Calculated properties

formula	system	functional	remark	result
free-standing (001) slab of monoclinic (P21/c) HfO2 with 5 cation layers	pristine surface	PBEsol on r2SCAN+rVV10 geometries	not checked against measurements	E_surf (mean of both faces) 1.69 J m-2; excess energy over the monoclinic bulk crystal (space group P21/c) 557.6 meV per cation; vacuum-level difference ΔE_vac between the two sides (absolute value) 0.01 eV
slab model of the tetragonal ZrO2 (001) surface (P42/nmc, free-standing, 6 cation layers)	Miller indices based on a 3.6 × 3.6 × 5.2 Å unit cell, each surface carrying 1 extra O in peroxide form per 26 Å² cell	HSE06 on r2SCAN+rVV10 geometries	not checked against measurements	E_surf (mean of both faces, relative to the crystal and free O2 at 0 K) 1.40 J m-2; energy with respect to the bulk monoclinic (P21/c) phase and isolated O2 at 0 K 472.0 meV per cation; energy of the uncleaved crystal above the bulk monoclinic phase (space group P21/c) 95.3 meV per cation; oxygen adsorption energy E_ads per adatom in the peroxo configuration, with respect to the clean film and O2 (exothermic if negative) 0.206 eV; vacuum-level difference ΔE_vac between the two sides (absolute value) 0.00 eV; ionization energy shift with respect to the bare film (referenced to the bulk band edge, average of both faces) 0.09 eV